Computed values

compound & symmetry & system & functional & net magnetic moment μ [μB per atom] \\
\hline
IrCo2NiGa4 & R-3m & (11-20) surface, 6.2 Å film & HISS & 0.43 \\
NbCrS$_{5}$ & P2$_{1}$/m, monoclinic & - & r2SCAN+rVV10 & 0.38 \\
Mg$_{4}$Co (001) surface & C2/c, monoclinic & 11.7 Å thin film & r2SCAN & 0.22 \\
BaCaCoN$_{2}$ & C2/m, monoclinic & - & HSE06 & 0.20 \\